DFT results

the gas-phase dissociative ionization e⁻ + InMe(NH2)2 → InMe(NH2) + NH2⁺ + 2 e⁻ by r2SCAN-D4//ωB97X-D3(BJ) (remark: not checked against measurements) => thermochemical threshold energy at 0 K 13.97 eV
gas-phase dissociative ionization e⁻ + CoCl2(NHMe2) → CoCl2 + HNMe2⁺ + 2 e⁻ by ωB97M-V//ωB97X-D3(BJ) (remark: not checked against measurements) => thermochemical threshold energy at 0 K 9.48 eV
CH3⁻ formation by electron impact on gas-phase C2H6 (ion-pair channel, with CH3⁺ as co-product), parent molecule: ethane by CCSD(T)//ωB97X-D3(BJ) (remark: not checked against measurements) => thermochemical threshold energy at 0 K 13.53 eV
gas-phase dissociative ionization e⁻ + SnH(NMe2)2 → Sn(NMe2)2 + H⁺ + 2 e⁻ by r2SCAN-D4//ωB97X-D3(BJ) (remark: not checked against measurements) => thermochemical threshold energy at 0 K 14.91 eV
gas-phase EI fragmentation LaOCl + e⁻ → [LaCl]⁺ + O + 2e⁻ by CCSD(T)//ωB97X-D3(BJ) (remark: not checked against measurements) => thermochemical threshold energy at 0 K 13.45 eV
the gas-phase dissociative electron attachment e⁻ + C2F3I → CF2CI + F⁻, parent molecule: trifluoroiodoethylene by r2SCAN-D4//ωB97X-D3(BJ) (remark: not checked against measurements) => thermochemical threshold energy at 0 K 1.47 eV
gas-phase dissociative electron attachment e⁻ + InMe(OSiH3) → InMe⁻ + SiH3O by CCSD(T)//ωB97X-D3(BJ) (remark: not checked against measurements) => thermochemical threshold energy at 0 K 2.64 eV
gas-phase dissociative electron attachment e⁻ + TaCl4(NHMe) → TaCl3(NHMe) + Cl⁻ by B2GP-PLYP-D3(BJ)//ωB97X-D3(BJ) (remark: not checked against measurements) => thermochemical threshold energy at 0 K 0.45 eV